Calculated properties

- titanium monosilicide (space group Cmmm), P = 2.5 GPa: PET-OMat-S (machine-learned potential) V/N 14.3 Å³/atom
- CdZnSn2Sb4 (space group I-4), -3% uniaxial strain along [100]: DFT (PBE) strain energy E_s 3.295 meV/atom, applied uniaxial stress (σ > 0 for tension) -0.990 GPa